First-principles data

1. BiSbTeSe₂, isolated sheet: HSE06 hybrid DFT (remark: doubtful: it includes the strain energy of another functional's geometry) ΔE_mix vs. isostructural 2D BiSbTe₃ and 2D BiSbSe₃ 24.49 meV/atom